With HSE, we obtain for monoclinic ordered Sr0.5Ca1.5UN3 in #12 a calculated Eg (direct) of 2.26 eV.
Calculations on rhombohedral SrBiO3 in #146 with GW (G₀W₀@r2SCAN) yield a calculated Eg (direct) of 3.41 eV, a Z factor at the valence band edge of 0.75, a quasiparticle renormalization factor Z at the CBM of 0.77, a calculated energy gap including spin-orbit interaction of 3.34 eV and a calculated direct gap Eg,dir with spin-orbit coupling included of 3.40 eV.
With HSE, we obtain for trigonal KDyMgCl6 in #163 (remark: 4f levels left out) a calculated Eg (direct) of 6.79 eV.
With HSE, we obtain for monoclinic CsRb2KV2O7 in #12 a calculated Eg (direct) of 5.13 eV and a calculated energy gap including spin-orbit interaction of 5.06 eV.
Calculations on tetragonal ScSeCl in #131 with HSE yield a calculated Eg (direct) of 2.13 eV and a calculated energy gap including spin-orbit interaction of 2.03 eV.
With HSE, we obtain for monoclinic C10H6Cd2Cl4CuN4O4 in #15 a calculated Eg (direct) of 3.28 eV.
Calculations on monoclinic Zn2MoO4(SeO3) in #4 with HSE yield a calculated Eg (direct) of 5.30 eV and a calculated energy gap including spin-orbit interaction of 5.29 eV.
With HSE, we obtain for monoclinic Cs6SI2Br2 in #12 a calculated Eg (direct) of 2.67 eV, a calculated energy gap including spin-orbit interaction of 2.67 eV and a calculated direct gap Eg,dir with spin-orbit coupling included of 2.67 eV.
With HSE, we obtain for monoclinic ordered In0.5Ga0.5F2 in #12 a calculated Eg (direct) of 3.55 eV and a calculated energy gap including spin-orbit interaction of 3.30 eV.
With HSE, we obtain for Ca2TaWO6 in P21/m a calculated Eg (direct) of 1.79 eV.
Calculations on monoclinic GaZrF5 in #15 with HSE yield a calculated Eg (direct) of 4.56 eV and a calculated energy gap including spin-orbit interaction of 4.55 eV.
With HSE, we obtain for tetragonal BaGd2PtO5 in #127 a calculated Eg (direct) of 4.04 eV and a calculated energy gap including spin-orbit interaction of 3.77 eV.
With HSE, we obtain for K2MnSnTe4 in I-42m a calculated Eg (direct) of 1.80 eV and a calculated energy gap including spin-orbit interaction of 1.41 eV.
Calculations on Na4BeCl6 in Cc with r2SCAN+rVV10 yield a calculated Eg (direct) of 5.77 eV.
With HSE, we obtain for orthorhombic LiTa2SbO8 in #65 a calculated Eg (direct) of 4.07 eV, a calculated energy gap including spin-orbit interaction of 4.08 eV and a calculated direct gap Eg,dir with spin-orbit coupling included of 4.08 eV.
Calculations on orthorhombic Rb3OBr in #62 with r2SCAN+rVV10 yield a calculated Eg (direct) of 1.68 eV.
Calculations on monoclinic CaMgB2O5 in #14 with HSE yield a calculated Eg (direct) of 7.36 eV and a calculated energy gap including spin-orbit interaction of 7.36 eV.
Calculations on Cu8GeS6 in Pmn21 with HSE yield a calculated Eg (direct) of 1.81 eV and a calculated energy gap including spin-orbit interaction of 1.80 eV.
Calculations on tetragonal Ba2AmZrO6 in #123 with r²SCAN yield a calculated Eg (direct) of 0.88 eV and a calculated energy gap including spin-orbit interaction of 0.74 eV.
Calculations on trigonal BaPbOsO6 in #149 with r²SCAN yield a calculated Eg (direct) of 0.94 eV and a calculated energy gap including spin-orbit interaction of 0.61 eV.
With HSE, we obtain for Sr2ZnP2 in Cmc21 a calculated Eg (direct) of 1.58 eV and a calculated energy gap including spin-orbit interaction of 1.54 eV.
Calculations on trigonal Rb3Tl2Br9 in #164 with HSE yield a calculated Eg (direct) of 0.86 eV, a calculated energy gap including spin-orbit interaction of 0.68 eV and a calculated direct gap Eg,dir with spin-orbit coupling included of 0.74 eV.
Calculations on C26H16F8P2 in P-1 with HSE yield a calculated Eg (direct) of 4.14 eV and a calculated energy gap including spin-orbit interaction of 4.05 eV.
Calculations on monoclinic Li3InBr6 in #15 with r2SCAN+rVV10 yield a calculated Eg (direct) of 3.33 eV.
With HSE, we obtain for rhombohedral K2BaBe2H8 in #166 a calculated Eg (direct) of 5.46 eV and a calculated energy gap including spin-orbit interaction of 5.13 eV.
With HSE, we obtain for monoclinic ordered Na1.5Li0.5UTe3 in #12 a calculated Eg (direct) of 1.56 eV.
With HSE, we obtain for Cs2KLaBr6 in P21/c a calculated Eg (direct) of 5.86 eV, a calculated energy gap including spin-orbit interaction of 5.69 eV and a calculated direct gap Eg,dir with spin-orbit coupling included of 5.69 eV.
Calculations on orthorhombic Sr2Bi2O5 in #62 with GW (G₀W₀@r2SCAN) yield a calculated Eg (direct) of 4.03 eV, a Z factor at the valence band edge of 0.77, a quasiparticle renormalization factor Z at the CBM of 0.81, a calculated energy gap including spin-orbit interaction of 3.93 eV and a calculated direct gap Eg,dir with spin-orbit coupling included of 3.98 eV.
With HSE, we obtain for rhombohedral Eu6PoO12 in #148 a calculated Eg (direct) of 2.25 eV.
With r2SCAN+rVV10, we obtain for tetragonal FrLaTe4 in #125 a calculated Eg (direct) of 1.34 eV, a calculated energy gap including spin-orbit interaction of 0.67 eV and a calculated direct gap Eg,dir with spin-orbit coupling included of 1.29 eV.
Calculations on EuMoO4F in P21/c with r²SCAN yield a calculated Eg (direct) of 0.78 eV.
Calculations on Sr2CoScO6 in C2/m with HSE yield a calculated Eg (direct) of 0.85 eV.